First-principles data

Compound & Space group & Functional & Volume-normalized absorption cross section of a small nanosphere in water (400–700 nm) [μm²/μm³] & Volume-normalized absorption cross section of a small nanosphere in water (700–1350 nm) [μm²/μm³] \\
\hline
RhPd$_{2}$Pt$_{2}$ & R$\bar{3}$m & r2SCAN meta-GGA & 11 & 2.2 \\
VNi$_{5}$In & P4/mmm & r2SCAN meta-GGA & 11 & 2.4 \\
CaAgIn$_{3}$ & P2$_{1}$/m & r2SCAN meta-GGA & 12 & 3.6 \\
Sc$_{6}$MgTe$_{2}$ & P$\bar{6}$2m & r2SCAN meta-GGA & 22 & 6.5 \\
BaAg$_{4}$ & Fmmm & r2SCAN meta-GGA & 34 & 5.3 \\
Ca$_{2}$HfTaN$_{4}$ & P2/m & r2SCAN meta-GGA & 4.0 & 28 \\
Pd5Zn2P & Pbam & r2SCAN meta-GGA & 18 & 4.8 \\
MnRu2Ir5 & I4/mmm & r2SCAN meta-GGA & 7.1 & 2.1 \\
V$_{4}$AlSiC$_{2}$ & P$\bar{6}$m2 & r2SCAN meta-GGA & 13 & 5.5 \\
BaPt$_{2}$In$_{2}$ & P4/nmm & r2SCAN meta-GGA & 27 & 5.3 \\
Y$_{5}$Hf$_{3}$N$_{8}$ & R$\bar{3}$m & r2SCAN meta-GGA & 30 & 12 \\
Cu$_{3}$Rh$_{3}$S$_{8}$ & R$\bar{3}$m & r2SCAN meta-GGA & 13 & 6.6 \\